DFT results

bare Pd(111) substrate, ordered monolayer of the thiol C4H10S (R-SH → RS* + ½ H2, R = butyl), coverage 4.36 molecules nm⁻², 2 per surface cell
functional: rev-vdW-DF2
remark: this kind of calculation missed its lab check; r2SCAN+rVV10's magnetism here may be an artefact
z$_{max}$(molecules) − z$_{max}$(uncoated surface), excluding H atoms: 5.6 angstrom

bare Ag(111), ordered monolayer of the thiol C11H25NS (R-SH → RS* + ½ H2, R = 11-aminoundecyl), 4.63 molecules per nm², 1 per cell
functional: rev-vdW-DF2
remark: this kind of calculation missed its lab check; without the metal adatoms that real thiolates bind
z$_{max}$(molecules) − z$_{max}$(uncoated surface), excluding H atoms: 14.3 angstrom